Zn4Al3 [P63/m], (0001) surface, 9.2 Å film by hybrid DFT (HSE06) => calculated bandgap 0.00 eV
tetragonal Pt5Pd2Zn [I4/mmm, No. 139], Al at the Pt position (next to 8 Pt and 4 Zn), on 1 of 25 sublattice sites by DFT (r2SCAN) => a-axis lattice constant 3.904 Å, lattice parameter c 15.60 Å, average distance from the impurity site to the 12 nearest atoms 2.707 Å, relative change in volume per atom -0.286 %
Sn3S4Se2, neutral Se vacancy in a sheet, supercell size: 36 atoms by HSE12 (remark: doubtful) => net spin magnetic moment per cell 0.000 μB
cubic Sc2CrH6 [Fm-3m, No. 225] by DFT (PBEsol) => calculated bandgap 0.55 eV
monoclinic Si6C5Ge [Pm, No. 6], B at the C position (site 3 of 5), on 1 of 10 sublattice sites by hybrid DFT (HSE06) => density of states within about 0.4 eV of the Fermi energy 0.024 states/eV per atom
rhombohedral Hf2InC (hafnium indium carbide) [R3m, No. 160], (11-20) surface, 9.8 Å thick film by r2SCAN+SOC => density of states within about 0.2 eV of the Fermi energy 0.644 states/eV per atom
W2Pt4Ni3, (100) slab, ~8 Å thick, indexed on the ordered crystal's axes, outermost Ni replaced by Pd by HSE03 => density of states within about 0.2 eV of the Fermi energy 0.522 states/eV per atom
orthorhombic SrPd4Si [Pmma, No. 51], Y at the Sr position, on 1 of 4 sublattice sites by MS0 => density of states within about 0.4 eV of the Fermi energy 0.334 states/eV per atom
Pb2ZrNbO6 [R3m], Bi substituting for Pb (site 1 of 2), 1 in 8 by DFT (r2SCAN) (remark: doubtful: a missing or small moment may come from starting with too little spin, or none) => density of states within about 0.4 eV of the Fermi energy 0.142 states/eV per atom
triclinic Ti2Sn3SSe9 [P1, No. 1], Br at the Se position (site 6 of 9), on 1 of 18 sublattice sites by rVV10 => substitution energy E_sub -1.25 eV
trigonal Hf6FeGe2 [P31m, No. 157], neutral Fe-on-Ge antisite, supercell size: 27 atoms by DFT (r2SCAN) => density of states within about 0.4 eV of the Fermi energy 0.928 states/eV per atom
trigonal Mo3RuC2N2 [P-3m1, No. 164], Sn at the Mo position (next to 3 C and 3 N), on 1 of 12 sublattice sites by r2SCAN+SOC => density of states within about 0.4 eV of the Fermi energy 0.559 states/eV per atom